{"formula": "Nb3W3Co6Ag", "sg": "Cm", "case": "+2.25% shear strain between [010] and [001]", "xc": "DFT (r2SCAN)", "density of electronic states g(E) within roughly 0.4 eV on either side of the Fermi level [states/eV per atom]": 1.014, "strain energy Es [meV/atom]": 2.104, "shearing stress [GPa]": 2.217}
{"formula": "rhombohedral Sb", "sg": "R-3m", "xc": "DFT (PBEsol)", "remark": "doubtful", "density of electronic states g(E) within roughly 0.4 eV on either side of the Fermi level [states/eV per atom]": 0.193}
{"formula": "trigonal W2PtReS8", "sg": "P3m1", "xc": "r²SCAN+D3(BJ)", "density of electronic states g(E) within roughly 0.4 eV on either side of the Fermi level [states/eV per atom]": 0.356, "electron spin polarization in an energy window around EF [%]": 20.31, "largest atomic spin magnetic moment [μB]": 0.573}
{"formula": "V2PBr", "sg": "Amm2", "case": "at 5 GPa", "xc": "vdW-DF", "density of electronic states g(E) within roughly 0.4 eV on either side of the Fermi level [states/eV per atom]": 0.781}
{"formula": "monoclinic CoNiCuAl3", "sg": "Pm", "case": "biaxially strained by -2.25% in the (010) plane", "xc": "DFT (PBEsol)", "density of electronic states g(E) within roughly 0.4 eV on either side of the Fermi level [states/eV per atom]": 0.420, "electron spin polarization in an energy window around EF [%]": -6.63, "largest atomic spin magnetic moment [μB]": 0.421, "strain energy Es [meV/atom]": 6.494, "mean biaxial stress (tension positive) [GPa]": -3.889}
{"formula": "hexagonal Mg14AgSb", "sg": "P-6m2", "case": "+2% uniaxial strain parallel to [0001]", "xc": "TPSS", "density of electronic states g(E) within roughly 0.4 eV on either side of the Fermi level [states/eV per atom]": 0.385}
{"formula": "Nb7Co6", "sg": "R-3m", "xc": "RPBE", "density of electronic states g(E) within roughly 0.4 eV on either side of the Fermi level [states/eV per atom]": 1.121}
{"formula": "W3ReO12", "sg": "Im-3m", "xc": "DFT (r2SCAN)", "remark": "doubtful", "density of electronic states g(E) within roughly 0.4 eV on either side of the Fermi level [states/eV per atom]": 0.130}